{"formula": "Mg2AlSn", "sg": "I4/mmm", "xc": "r2SCAN meta-GGA", "zz component of the Mg electric-field-gradient tensor in its principal axis system [×10²¹ V/m²]": 0.02, "zz component of the Al electric-field-gradient tensor in its principal axis system [×10²¹ V/m²]": -1.84, "EFG asymmetry (Al)": 0.00, "magnitude of e²qQ/h at the Al site [MHz]": 6.54, "highest ν_NQR(Al) [MHz]": 1.96, "zz component of the Sn electric-field-gradient tensor in its principal axis system [×10²¹ V/m²]": -3.20}